First-principles data

Compound  Space group  System  Functional  Remark  Result
AgTaHf  P4/nmm  (100) surface, 13.5 Å thin film  DFT-r2SCAN  -  workfunction 3.7 eV
Al9CuAg2  P-3  neutral copper-on-silver antisite defect, relative to the pure elements, supercell of 36 atoms  DFT-PBEsol  -  E_form -0.2 eV
Al2Cu2Ni  -  (0001) film, thickness ≈ 10 Å, indices referred to the ordered cell  WC  -  calculated band-gap energy 0.0 eV
D019 WCo3  P63/mmc  Zn substituting for W, 16.7% Zn  DFT-r2SCAN  -  electronic density of states near the Fermi level (within about 0.4 eV) 0.774 states/eV per atom; DOS spin polarization near EF -36.32 %; total magnetic moment per cell 10.21 μ_B; largest on-site spin moment 0.919 μ_B
Ca2RuSi2  C2/m  (010) surface, 6.4 Å film  DFT-PBEsol  -  electronic density of states near the Fermi level (within about 0.2 eV) 0.621 states/eV per atom
MgAl2O4  Cmcm  Sb substituting for Al, 1 in 12  DFT-HSE06  -  substitution energy E_sub 8.5 eV
WNb3SeTe7  Cm  antimony-on-niobium substitution (site 2 of 3), 1 of 9 replaced  DFT-HSE06  doubtful: it includes the strain energy of another functional's geometry  substitution energy E_sub 3.4 eV
Ni3PtCoFe3  Pmm2  -  GAM  -  net magnetization 1.6 Bohr magnetons per atom
NiRuSrO6  P312  (11-20) surface, 5.0 Å thin film  DFT-HSE06  doubtful: it includes the strain energy of another functional's geometry  surface energy γ 0.3 J/m²
NaCl-type ScS  -  chromium-on-scandium substitution, 1 of 16 replaced  PBEsol+DMFT  -  largest long-lived d-shell local moment in the paramagnetic state 4.602 μ_B; maximum equal-time d-shell moment 4.648 μ_B
Al2CoRh2MnTi2  P-4m2  -  DFT-PBEsol  doubtful: the average over energy may be far from the value at the Fermi level itself, and can even change the other way  electronic density of states near the Fermi level (within about 0.4 eV) 0.546 states/eV per atom
Cr2Ag2SiS6  C2/m  (010) surface, 15.4 Å thin film  HSE12  not the ground state  calculated band-gap energy 2.0 eV
InAg2  P-6m2  neutral silver vacancy (site 3 of 4), periodic cell with 48 atoms  DFT-HSE06  doubtful  electronic density of states near the Fermi level (within about 0.4 eV) 0.219 states/eV per atom
IrMnTiGe  F-43m  (110) surface, 4.2 Å thin film  PBEsol+DMFT  -  calculated band-gap energy 0.0 eV
Rb2TeCl2Br4  I4/m  (101) surface, 6.1 Å thin film  rev-vdW-DF2  -  E_vac − E_VBM 6.4 eV
VTi3N4  Pm-3m  -  SCAN  doubtful: the cells may be in different spin or electronic states, so their differences needn't come from the stated change  electronic density of states near the Fermi level (within about 0.4 eV) 0.467 states/eV per atom; mixing enthalpy with respect to Fm-3m TiN and Fm-3m VN -26.14 meV per atom
Pd4Cr  I4/m  -  mBEEF  not the ground state  net magnetization 0.7 Bohr magnetons per atom
Sn2NiRuTa2  I-42d  (110) surface, 6.4 Å thin film  DFT-PBEsol  -  surface energy γ 2.2 J/m²
ordered Rb0.4Na0.6Br  C2/m  neutral rubidium vacancy, periodic cell with 30 atoms  DFT-r2SCAN  -  total magnetic moment per cell 1 μ_B; largest on-site spin moment 0.115 μ_B
ordered MoS1.25Se0.75  P3m1  neutral selenium vacancy (site 3 of 3), periodic cell with 36 atoms  r²SCAN+D3(BJ)  -  maximum displacement of a host atom from its unrelaxed position 0.044 Å
ordered Sn0.125Ge0.6875Si0.1875  Pm  indium-on-germanium substitution (site 7 of 11), 1 of 22 replaced  DFT-r2SCAN  -  a-axis lattice constant 7.043 Å; cell parameter along the b axis 4.087 Å; cell parameter along the c axis 13.56 Å; ⟨dNN⟩ (dopant site, 4-fold coordination) 2.598 Å; ΔV/V (per-atom volumes) 1.391 %
CaNbB4  -  (11-20) film, about 8 Å thick, with Ba for the outermost Ca  DFT-HSE06  -  electronic density of states near the Fermi level (within about 0.2 eV) 0.299 states/eV per atom
Zr3NbTe8  R-3m  sheet, 1 layer  r²SCAN+D3(BJ)  -  calculated band-gap energy 0.0 eV
In2AuBaGe  I4mm  -  DFT-r2SCAN  -  electronic density of states near the Fermi level (within about 0.4 eV) 0.332 states/eV per atom